MgAl2Se4 (I-42m); DFT-PBEsol (remark: doubtful); orientationally averaged effective hole mass (harmonic average): 0.877 m_e
Cs2AuCuSe2 (C2/m); DFT-PBEsol (remark: doubtful); orientationally averaged effective hole mass (harmonic average): 0.379 m_e
Au3NbTe4 (P-43m); SCAN; orientationally averaged effective hole mass (harmonic average): 0.270 m_e
CdHgZn2S4 (P3m1); TASK; orientationally averaged effective hole mass (harmonic average): 0.538 m_e
Sr3S2Se (P-3m1); DFT-r2SCAN; orientationally averaged effective hole mass (harmonic average): 0.591 m_e
SrSbH (R3m); DFT-r2SCAN; orientationally averaged effective hole mass (harmonic average): 0.249 m_e
CdZnSc4O8 (F-43m); DFT (LDA); orientationally averaged effective hole mass (harmonic average): 0.914 m_e
MgPb4Se5 (R3m); DFT-r2SCAN; orientationally averaged effective hole mass (harmonic average): 0.736 m_e